Calculated properties

We ran r2SCAN meta-GGA on Chevrel phase CaMo$_{6}$S$_{8}$ and found that its width of the photon-energy interval showing hyperbolic behaviour is 0.00 eV, its CIELAB chroma C*$_{ab}$ is 7, its color coordinate L* is 73, its color coordinate a* is -2, its CIE b* is 7 and its lowest of the three principal plasma energies is 1.51 eV.